Simulation summary

Task: estimate the PBEsol result for tetragonal lithium strontium arsenide (LiSrAs) (P4/nmm, tetragonal).
Answer: calculated lowest direct band-gap energy E_dir 0.704 eV

Q: What does PBEsol+D3(BJ) give for RbNaZnS2 (C2/c)?
A: The calculated lowest direct band-gap energy E_dir is 2.368 eV.